LiBO2 (I-42d) by HSE06 (remark: without LO-TO splitting) -> highest optical phonon frequency at Γ 990 cm-1
BaGeTeO6 (P312, #149) by r2SCAN (remark: without LO-TO splitting) -> highest optical phonon frequency at Γ 712 cm-1
langasite-type Sr3Ga3TaSi2O14 by r²SCANh (remark: without LO-TO splitting) -> highest optical phonon frequency at Γ 1011 cm-1
K3V3O8 (P-3m1, #164) by r²SCAN+U (remark: without LO-TO splitting) -> highest optical phonon frequency at Γ 967 cm-1